Calculated properties

[binary-encounter-Bethe (BEB) theory on G0W0 levels//ωB97X-D3(BJ)] gaseous LaPhCl2, name: dichloro(phenyl)lanthanum (remark: not checked against measurements): electron-impact TICS at 10 eV = 0.283 Å², electron-impact TICS at 12 eV = 1.78 Å², electron-impact TICS at 15 eV = 5.64 Å², electron-impact TICS at 20 eV = 11.7 Å², electron-impact TICS at 30 eV = 19.7 Å², electron-impact TICS at 50 eV = 25.8 Å²
[binary-encounter-Bethe (BEB) theory on Hartree-Fock orbitals with an ωB97M-V threshold] gaseous IrS3, name: iridium trisulfide (remark: not checked against measurements; its ionization threshold is unsure; spin-contaminated): electron-impact TICS at 10 eV = 0.110 Å²
[binary-encounter-Bethe (BEB) theory on G0W0 levels//ωB97X-D3(BJ)] gaseous HOI, name: hypoiodous acid (remark: not checked against measurements): electron-impact TICS at 10 eV = 0.0208 Å², electron-impact TICS at 12 eV = 0.601 Å², electron-impact TICS at 15 eV = 1.62 Å², electron-impact TICS at 20 eV = 3.24 Å², electron-impact TICS at 30 eV = 5.36 Å², electron-impact TICS at 50 eV = 6.90 Å²
[binary-encounter-Bethe (BEB) theory on G0W0 levels//ωB97X-D3(BJ)] gaseous SiPhCl3, name: trichloro(phenyl)silane (remark: not checked against measurements): electron-impact TICS at 10 eV = 0.0923 Å², electron-impact TICS at 12 eV = 0.782 Å², electron-impact TICS at 15 eV = 3.71 Å², electron-impact TICS at 20 eV = 9.79 Å², electron-impact TICS at 30 eV = 18.4 Å², electron-impact TICS at 50 eV = 25.1 Å²
[binary-encounter-Bethe (BEB) theory on G0W0 levels//ωB97X-D3(BJ)] gaseous Ru(O2CH)2, name: bis(formato)ruthenium (remark: not checked against measurements): electron-impact TICS at 10 eV = 0.115 Å², electron-impact TICS at 12 eV = 0.662 Å², electron-impact TICS at 15 eV = 2.24 Å², electron-impact TICS at 20 eV = 5.24 Å², electron-impact TICS at 30 eV = 9.98 Å², electron-impact TICS at 50 eV = 14.4 Å²
[binary-encounter-Bethe (BEB) theory on Hartree-Fock orbitals with an ωB97M-V threshold] gaseous InI3, name: indium triiodide (remark: not checked against measurements): electron-impact TICS at 10 eV = 0.153 Å², electron-impact TICS at 12 eV = 1.98 Å²
[binary-encounter-Bethe (BEB) theory on G0W0 levels//ωB97X-D3(BJ)] gaseous GeH3I, name: iodogermane (remark: not checked against measurements): electron-impact TICS at 10 eV = 0.0496 Å², electron-impact TICS at 12 eV = 0.941 Å², electron-impact TICS at 15 eV = 2.85 Å², electron-impact TICS at 20 eV = 5.59 Å², electron-impact TICS at 30 eV = 8.81 Å², electron-impact TICS at 50 eV = 10.5 Å²
[binary-encounter-Bethe (BEB) theory on G0W0 levels//ωB97X-D3(BJ)] gaseous SbH(tBu)2, name: bis(tert-butyl)hydridoantimony (remark: not checked against measurements): electron-impact TICS at 10 eV = 0.645 Å², electron-impact TICS at 12 eV = 1.80 Å², electron-impact TICS at 15 eV = 5.01 Å², electron-impact TICS at 20 eV = 12.0 Å², electron-impact TICS at 30 eV = 21.5 Å², electron-impact TICS at 50 eV = 28.5 Å²
[binary-encounter-Bethe (BEB) theory on G0W0 levels//ωB97X-D3(BJ)] gaseous SbI3, name: antimony triiodide (remark: not checked against measurements): electron-impact TICS at 10 eV = 0.424 Å², electron-impact TICS at 12 eV = 2.95 Å², electron-impact TICS at 15 eV = 7.51 Å², electron-impact TICS at 20 eV = 13.1 Å², electron-impact TICS at 30 eV = 19.1 Å², electron-impact TICS at 50 eV = 21.8 Å²
[binary-encounter-Bethe (BEB) theory on G0W0 levels//ωB97X-D3(BJ)] gaseous B(allyl)Me2, name: (allyl)dimethylborane (remark: not checked against measurements): electron-impact TICS at 10 eV = 0.0872 Å², electron-impact TICS at 12 eV = 0.529 Å², electron-impact TICS at 15 eV = 2.10 Å², electron-impact TICS at 20 eV = 6.01 Å², electron-impact TICS at 30 eV = 11.6 Å², electron-impact TICS at 50 eV = 15.9 Å²
[binary-encounter-Bethe (BEB) theory on Hartree-Fock orbitals with an ωB97M-V threshold] gaseous SnMe2(OMe)2, name: dimethoxodimethyltin (remark: not checked against measurements): electron-impact TICS at 10 eV = 0.0495 Å²
[binary-encounter-Bethe (BEB) theory on Hartree-Fock orbitals with an ωB97M-V threshold] gaseous IrI2, name: iridium diiodide (remark: not checked against measurements): electron-impact TICS at 10 eV = 0.0623 Å²
[binary-encounter-Bethe (BEB) theory on G0W0 levels//ωB97X-D3(BJ)] gaseous SeMe(NCO), name: (isocyanato)(methyl)selenium (remark: not checked against measurements): electron-impact TICS at 10 eV = 0.246 Å², electron-impact TICS at 12 eV = 0.722 Å², electron-impact TICS at 15 eV = 1.82 Å², electron-impact TICS at 20 eV = 4.29 Å², electron-impact TICS at 30 eV = 7.99 Å², electron-impact TICS at 50 eV = 11.1 Å²
[binary-encounter-Bethe (BEB) theory on G0W0 levels//ωB97X-D3(BJ)] gaseous Zn(SiH3)2, name: bis(silyl)zinc (remark: not checked against measurements): electron-impact TICS at 10 eV = 0.266 Å², electron-impact TICS at 12 eV = 0.830 Å², electron-impact TICS at 15 eV = 3.00 Å², electron-impact TICS at 20 eV = 6.29 Å², electron-impact TICS at 30 eV = 10.3 Å², electron-impact TICS at 50 eV = 12.7 Å²
[binary-encounter-Bethe (BEB) theory on G0W0 levels//ωB97X-D3(BJ)] gaseous SeCl(OtBu), name: (tert-butoxo)chloroselenium (remark: not checked against measurements): electron-impact TICS at 10 eV = 0.260 Å², electron-impact TICS at 12 eV = 0.837 Å², electron-impact TICS at 15 eV = 2.96 Å², electron-impact TICS at 20 eV = 7.66 Å², electron-impact TICS at 30 eV = 14.3 Å², electron-impact TICS at 50 eV = 19.7 Å²
[binary-encounter-Bethe (BEB) theory on Hartree-Fock orbitals with an ωB97M-V threshold] gaseous MoF2(NH2), name: amidodifluoromolybdenum (remark: not checked against measurements): electron-impact TICS at 10 eV = 0.0558 Å², electron-impact TICS at 12 eV = 0.230 Å²
[binary-encounter-Bethe (BEB) theory on G0W0 levels//ωB97X-D3(BJ)] gaseous MoEtCl4, name: tetrachloro(ethyl)molybdenum (remark: not checked against measurements): electron-impact TICS at 10 eV = 0.0650 Å², electron-impact TICS at 12 eV = 0.710 Å², electron-impact TICS at 15 eV = 3.86 Å², electron-impact TICS at 20 eV = 9.93 Å², electron-impact TICS at 30 eV = 17.9 Å², electron-impact TICS at 50 eV = 24.0 Å²
[binary-encounter-Bethe (BEB) theory on G0W0 levels//ωB97X-D3(BJ)] gaseous GeCl2(PMe3), name: dichloro(trimethylphosphine)germanium (remark: not checked against measurements): electron-impact TICS at 10 eV = 0.400 Å², electron-impact TICS at 12 eV = 1.72 Å², electron-impact TICS at 15 eV = 4.89 Å², electron-impact TICS at 20 eV = 10.7 Å², electron-impact TICS at 30 eV = 18.5 Å², electron-impact TICS at 50 eV = 24.0 Å²
[binary-encounter-Bethe (BEB) theory on G0W0 levels//ωB97X-D3(BJ)] gaseous Sc(OH)(OiPr)2, name: hydroxodiisopropoxoscandium (remark: not checked against measurements): electron-impact TICS at 10 eV = 0.0303 Å², electron-impact TICS at 12 eV = 0.893 Å², electron-impact TICS at 15 eV = 3.51 Å², electron-impact TICS at 20 eV = 9.48 Å², electron-impact TICS at 30 eV = 18.0 Å², electron-impact TICS at 50 eV = 25.4 Å²
[binary-encounter-Bethe (BEB) theory on G0W0 levels//ωB97X-D3(BJ)] gaseous PdCl, name: palladium monochloride (remark: not checked against measurements): electron-impact TICS at 10 eV = 0.0395 Å², electron-impact TICS at 12 eV = 0.764 Å², electron-impact TICS at 15 eV = 2.44 Å², electron-impact TICS at 20 eV = 4.76 Å², electron-impact TICS at 30 eV = 7.62 Å², electron-impact TICS at 50 eV = 9.81 Å²
[binary-encounter-Bethe (BEB) theory on Hartree-Fock orbitals with an ωB97M-V threshold] gaseous Hf(vinyl)(OMe)3, name: trimethoxo(vinyl)hafnium (remark: not checked against measurements): electron-impact TICS at 10 eV = 0.162 Å², electron-impact TICS at 12 eV = 0.839 Å²
[binary-encounter-Bethe (BEB) theory on Hartree-Fock orbitals with an ωB97M-V threshold] gaseous MoCl4Br, name: bromotetrachloromolybdenum (remark: not checked against measurements; its ionization threshold is unsure): electron-impact TICS at 10 eV = 0.0367 Å²
[binary-encounter-Bethe (BEB) theory on G0W0 levels//ωB97X-D3(BJ)] gaseous GaMe3(AsH3), name: (arsine)trimethylgallium (remark: not checked against measurements): electron-impact TICS at 10 eV = 0.201 Å², electron-impact TICS at 12 eV = 1.02 Å², electron-impact TICS at 15 eV = 3.18 Å², electron-impact TICS at 20 eV = 7.78 Å², electron-impact TICS at 30 eV = 13.8 Å², electron-impact TICS at 50 eV = 18.2 Å²
[binary-encounter-Bethe (BEB) theory on G0W0 levels//ωB97X-D3(BJ)] gaseous Mo(CO)5, name: pentacarbonylmolybdenum (remark: not checked against measurements): electron-impact TICS at 10 eV = 0.856 Å², electron-impact TICS at 12 eV = 1.81 Å², electron-impact TICS at 15 eV = 3.10 Å², electron-impact TICS at 20 eV = 6.91 Å², electron-impact TICS at 30 eV = 13.3 Å², electron-impact TICS at 50 eV = 19.0 Å²